DFT results

r2SCAN gives an O atom (bonded to 2 In and 2 Zn; 3.53 Å from the defect) at interstitial H (charge -1; as a hydroxyl; nearest metals Zn at 2.3 Å, In at 2.4 Å, Zn at 2.4 Å, Zn at 2.5 Å and Zn at 2.8 Å) in amorphous InGaZnO4 (a-InGaZnO4) (remark: such values missed their lab check; a learned potential made the glass; it may ionize in a larger cell; metals trap two of the electrons, and in HSE06 such forms are almost never as stable as charge +1; includes a lasting rearrangement of the glass) a ¹⁷O quadrupolar coupling constant C_Q of -2.73 MHz and an asymmetry parameter of the nuclear quadrupole interaction of 0.83.